Simulation summary

Compound, Space group, Functional, Result
K2Ta3WO12, R-3m, r2SCAN, "electron occupation of the 2p subshell per oxygen atom 4.9; oxygen 2p band centre (filled states only, Fermi level at zero) -2.12 eV"
CsAg2CrCl8, P-1, r2SCAN+U+rVV10, electron occupation of the 3p subshell per chlorine atom 5.5; occupied Cl 3p band center relative to the valence band maximum -2.25 eV
La2Ni3IrP4, P-4m2, r2SCAN, "electron occupation of the 5d subshell per lanthanum atom 2.4; electron occupation of the 4f subshell per lanthanum atom 0.2; lanthanum 4f band centre (filled states only, Fermi level at zero) -2.35 eV; electron occupation of the 3d subshell per nickel atom 8.8; nickel 3d band centre (filled states only, Fermi level at zero) -2.69 eV; electron occupation of the 5d subshell per iridium atom 8.0"
orthorhombic neodymium cobalt oxide, Pnma, r2SCAN+U, electron occupation of the 5d subshell per neodymium atom 1.2; occupied Nd 5d band center relative to the valence band maximum -2.91 eV; electron occupation of the 3d subshell per cobalt atom 7.1; occupied Co 3d band center relative to the valence band maximum -2.31 eV; electron occupation of the 2p subshell per oxygen atom 4.9; occupied O 2p band center relative to the valence band maximum -2.56 eV
C17H9Cl2NO3Pb, P-1, r2SCAN+rVV10, electron occupation of the 6p subshell per lead atom 1.0; occupied Pb 6p band center relative to the valence band maximum -2.39 eV; electron occupation of the 2p subshell per carbon atom 2.7; occupied C 2p band center relative to the valence band maximum -5.34 eV; electron occupation of the 2p subshell per oxygen atom 4.4; occupied O 2p band center relative to the valence band maximum -4.87 eV
perovskite CaPdH3, Pm-3m, r2SCAN, "electron occupation of the 4d subshell per palladium atom 9.4; palladium 4d band centre (filled states only, Fermi level at zero) -4.23 eV; electron occupation of the 1s subshell per hydrogen atom 1.4; hydrogen 1s band centre (filled states only, Fermi level at zero) -6.17 eV"
Tl2MoOF5, I4mm, r2SCAN+U+rVV10, electron occupation of the 2p subshell per oxygen atom 4.5; occupied O 2p band center relative to the valence band maximum -3.38 eV; electron occupation of the 2p subshell per fluorine atom 5.5; occupied F 2p band center relative to the valence band maximum -3.91 eV
Y2Au6In, P-3m1, r2SCAN, "electron occupation of the 5p subshell per indium atom 2.6; indium 5p band centre (filled states only, Fermi level at zero) -3.33 eV"
K2Mn(SO4)F3, Pbcn, r2SCAN+U, electron occupation of the 3p subshell per potassium atom 6.0; occupied K 3p band center relative to the valence band maximum -11.44 eV; electron occupation of the 3d subshell per manganese atom 4.8; occupied Mn 3d band center relative to the valence band maximum -3.60 eV; electron occupation of the 3p subshell per sulfur atom 1.2; occupied S 3p band center relative to the valence band maximum -6.59 eV
Cr2Ni9Ir, P-1, r2SCAN, "electron occupation of the 3d subshell per chromium atom 5.1; chromium 3d band centre (filled states only, Fermi level at zero) -2.35 eV; electron occupation of the 3d subshell per nickel atom 8.8; nickel 3d band centre (filled states only, Fermi level at zero) -2.19 eV; electron occupation of the 5d subshell per iridium atom 8.0; iridium 5d band centre (filled states only, Fermi level at zero) -3.80 eV"
Ba3TiNb4O15, P4bm, r2SCAN, electron occupation of the 2p subshell per oxygen atom 5.0; occupied O 2p band center relative to the valence band maximum -2.22 eV
Cs2PoS2, Cmc21, r2SCAN+rVV10, electron occupation of the 5p subshell per cesium atom 6.0; occupied Cs 5p band center relative to the valence band maximum -8.34 eV; electron occupation of the 6p subshell per polonium atom 3.7; electron occupation of the 3p subshell per sulfur atom 4.9; occupied S 3p band center relative to the valence band maximum -1.79 eV